DFT results

Compound; Symmetry; Functional; Result
Nb2RuCu; P4/mmm, no. 123; PET-OMat-S (machine-learned potential); volume per atom 15.5 Å3/atom
Ag2AuSn2; P3m1, no. 156; SOGGA; E_f -0.03 eV atom⁻¹